crystalline Ag3W gate on a-HfO2, with 4.5 O/nm² at the interface
functional: r2SCAN with HSE06 band edges
remark: a learned potential made the glass; doubtful
p-type Schottky barrier: 2.71 eV

GaN with an a-B0.9La0.1O1.5 overlayer
functional: r2SCAN with hybrid band edges
remark: a learned potential made the glass
valence band offset E_v(GaN) − E_v(B0.9La0.1O1.5): 1.627 eV

largely disordered BaY gate on a-HfO2, with 7 O/nm² at the interface
functional: r2SCAN with HSE06 band edges
remark: a learned potential made the glass; doubtful
p-type Schottky barrier: 4.62 eV

Ir3V gate on a-ZrO2
functional: r2SCAN with HSE06 band edges
remark: a learned potential made the glass; doubtful
p-type Schottky barrier: 3.356 eV

monolayer BiOCl on Ti(10-11)
functional: r2SCAN+rVV10 with HSE06 band edges
remark: the sheet didn't stay whole; this method failed a lab check: a barrier's change between two contacts, against spectra
p-type Schottky barrier: 2.751 eV

crystalline TaAlN2 on amorphous HfO2 with 7 O/nm² between them
functional: r2SCAN with HSE06 band edges
remark: a learned potential made the glass; doubtful
p-type Schottky barrier: 3.744 eV

Ta3Zr on amorphous HfO2
functional: r2SCAN with HSE06 band edges
remark: a learned potential made the glass; doubtful
p-type Schottky barrier: 4.32 eV

largely disordered Ba3Al gate on a-HfO2, with 4.5 O/nm² at the interface
functional: r2SCAN with HSE06 band edges
remark: a learned potential made the glass; doubtful
p-type Schottky barrier: 4.708 eV

Ag3Nb gate on a-HfO2
functional: r2SCAN with HSE06 band edges
remark: a learned potential made the glass; doubtful
p-type Schottky barrier: 3.925 eV

4H-SiC with an a-Al0.7Sc0.3O1.5 overlayer
functional: r2SCAN with hybrid band edges
remark: a learned potential made the glass
valence band offset E_v(4H-SiC) − E_v(Al0.7Sc0.3O1.5): 2.485 eV

crystalline Os gate on a-ZrO2, with 2 O/nm² at the interface
functional: r2SCAN with HSE06 band edges
remark: a learned potential made the glass; doubtful
p-type Schottky barrier: 3.211 eV

Cr3V gate on a-ZrO2
functional: r2SCAN with HSE06 band edges
remark: a learned potential made the glass; doubtful
p-type Schottky barrier: 3.947 eV